DFT results

Task: estimate the HSE result for AgAuSrSnCl6 in R3 (remark: doubtful: it includes the strain energy of another functional's geometry).
Answer: energy of mixing from Ag2SrSnCl6 and Au2SrSnCl6 in the R3 structure 0.125 meV/atom